Calculated properties

[PBEsol] ordered Cd0.5Zn0.5S0.5Se0.5 (Pmm2), under biaxial strain of +1.2% in the (001) plane: atomic volume = 23.6 Å³ per atom